Simulation summary

(010) ZrTi₂WN₂ surface [Amm2, No. 38], 3.5 Å thin film by PET-OMAD-S (machine-learned potential) -> surface energy 2.16 J/m2